When the Al-N pair (Al_B–N_B) in h-BN (at the measured lattice, charge -1, spin 1/2, about C1 symmetry, nucleus: N with 3 B at 1.43 to 1.48 Å, 1.48 Å from the atom with the most spin, the higher in isotropic coupling's size of 2 such) is calculated with PBEsol on HSE06 geometries (remark: this charge is never the stable one; a lower, rearranged state exists), the a_iso(¹⁴N) is 8.65 MHz, the dipolar hyperfine coupling T of ¹⁴N (A∥ = A_iso + 2T) is 2.09 MHz, the ¹⁴N nuclear quadrupole coupling constant is -0.47 MHz and the site spin magnetisation (Voronoi-cell integration) is 0.046 electrons.
When the B-Zr pair (B_Al–Zr_Al) in wurtzite AlN (space group P6₃mc) (charge 0, spin 1/2, about C1 symmetry, nucleus: N with 4 Al at 1.90 to 1.92 Å, 3.5 Å from the atom with the most spin) is calculated with HSE, the a_iso(¹⁴N) is 6.70 MHz, the dipolar hyperfine coupling T of ¹⁴N (A∥ = A_iso + 2T) is 0.48 MHz, the ¹⁴N nuclear quadrupole coupling constant is 0.41 MHz, the electric field gradient asymmetry parameter is 0.62, the site spin magnetisation (Voronoi-cell integration) is 0.022 electrons and the Ns↑ − Ns↓ in the atom's PAW sphere is 0.002 electrons.
When a Tc atom occupying a Ga lattice site in wurtzite gallium(III) nitride (charge +2, spin 1, about C3v symmetry, nucleus: N with 1 Tc at 1.92 Å and 3 Ga at 2.03 Å, 1.92 Å from the atom with the most spin) is calculated with PBEsol on HSE06 geometries, the a_iso(¹⁴N) is -0.78 MHz, the dipolar hyperfine coupling T of ¹⁴N (A∥ = A_iso + 2T) is -1.53 MHz, the ¹⁴N nuclear quadrupole coupling constant is 0.41 MHz and the site spin magnetisation (Voronoi-cell integration) is 0.113 electrons.
When the Al-B pair (Al_Si–B_Si) in beta-Si₃N₄ (charge -1, spin 1/2, about Cs symmetry, nucleus: N with 1 B at 1.63 Å, 1 Si at 1.78 Å and 1 Al at 1.90 Å, with the most spin) is calculated with r2SCAN on HSE06 geometries (remark: in a test radical the isotropic part was over 25% off the all-electron value), the a_iso(¹⁴N) is 50.7 MHz and the dipolar hyperfine coupling T of ¹⁴N (A∥ = A_iso + 2T) is 36.5 MHz.
We ran HSE on the Mg-N pair (Mg_Al–N_O) in sapphire (Al₂O₃) (charge 0, spin 1, about C1 symmetry, nucleus: N with 3 Al at 1.91 to 2.25 Å and 1 Mg at 2.30 Å, part of the defect and with the most spin) and found that its a_iso(¹⁴N) is 14.4 MHz, its dipolar hyperfine coupling T of ¹⁴N (A∥ = A_iso + 2T) is -20.2 MHz, its ¹⁴N nuclear quadrupole coupling constant is -6.32 MHz, its electric field gradient asymmetry parameter is 0.07, its site spin magnetisation (Voronoi-cell integration) is 1.593 electrons and its Ns↑ − Ns↓ in the atom's PAW sphere is 0.032 electrons.
We ran DD-PBE0 on HSE06 geometries on the F-N pair (F_O–N_O) in polar orthorhombic HfO₂ (space group Pca2₁) (charge -1, spin 1/2, on the O site with 3 Hf at a mean 2.10 Å and the O site with 4 Hf at a mean 2.18 Å, about C1 symmetry, nucleus: N with 4 Hf at 2.09 to 2.20 Å, part of the defect, 4.64 Å from the atom with the most spin) (remark: this charge is never the stable one; the electron may be partly the host's own) and found that its a_iso(¹⁴N) is -0.02 MHz, its dipolar hyperfine coupling T of ¹⁴N (A∥ = A_iso + 2T) is 0.03 MHz, its ¹⁴N nuclear quadrupole coupling constant is 0.67 MHz and its site spin magnetisation (Voronoi-cell integration) is 0.000 electrons.
We ran DD-PBE0 on HSE06 geometries on the Al-N pair (Al_Ti–N_O) in anatase TiO₂ (space group I4₁/amd) (charge +1, spin 1/2, about Cs symmetry, nucleus: N with 1 O at 1.33 Å, 1 Al at 1.88 Å and 1 Ti at 1.95 Å, part of the defect and with the most spin) and found that its a_iso(¹⁴N) is 21.5 MHz, its dipolar hyperfine coupling T of ¹⁴N (A∥ = A_iso + 2T) is 33.0 MHz, its ¹⁴N nuclear quadrupole coupling constant is -4.88 MHz and its site spin magnetisation (Voronoi-cell integration) is 0.622 electrons.
We ran r2SCAN on HSE06 geometries on the Cl-N pair (Cl_C–Nᵢ) in 4H-SiC (4H polytype, charge -1, spin 1/2, on the hexagonal site of C, about Cs symmetry, nucleus: N with 3 Si at 1.77 to 1.85 Å, part of the defect, 4.09 Å from the atom with the most spin) (remark: in a test radical the isotropic part was over 25% off the all-electron value) and found that its a_iso(¹⁴N) is 1.24 MHz and its dipolar hyperfine coupling T of ¹⁴N (A∥ = A_iso + 2T) is 0.28 MHz.
We ran PBEsol on HSE06 geometries on vanadium (V, which isn't a vacancy) on Si's site in Si2N2O (space group Cmc21) (charge -1, spin 1, about C1 symmetry, nucleus: N with 2 Si at 1.67 Å and 1 V at 1.95 Å, 1.95 Å from the atom with the most spin) and found that its a_iso(¹⁴N) is -4.61 MHz, its dipolar hyperfine coupling T of ¹⁴N (A∥ = A_iso + 2T) is 0.25 MHz and its site spin magnetisation (Voronoi-cell integration) is 0.039 electrons.